Computed values

1T-rhodium ditelluride / r2SCAN+D4 / maximum directional plasma frequency ω$_p$,max: 5.74 eV / resistivity–MFP product: 12.9 10⁻¹⁶ Ω m² / minimum ρλ over the transport axes: 11.0 10⁻¹⁶ Ω m² / resistivity × electron MFP, worst axis: 19.6 10⁻¹⁶ Ω m²
germanium ditelluride [P$\bar{3}$m1] / r2SCAN+D4 / maximum directional plasma frequency ω$_p$,max: 8.90 eV / resistivity–MFP product: 9.0 10⁻¹⁶ Ω m² / minimum ρλ over the transport axes: 7.5 10⁻¹⁶ Ω m² / resistivity × electron MFP, worst axis: 9.9 10⁻¹⁶ Ω m²